First-principles data

Within SCAN, TiC2O6 (space group C222) is found to have a theoretical E_gap of 3.09 eV. Within GW (G₀W₀@PBE), tetragonal PbTiO3 (space group P4mm) (+2.4% uniaxial strain along [001]) is found to have a theoretical E_gap of 3.87 eV. Cs2Li2SiO4 (space group #2) (-2.4% (100) biaxial strain) was studied in HSE06@PBE, where its theoretical E_gap equals 5.67 eV. Within DFT-HSE06, Ga3Al3As5Sb (space group #156) is found to have a theoretical E_gap of 0.56 eV.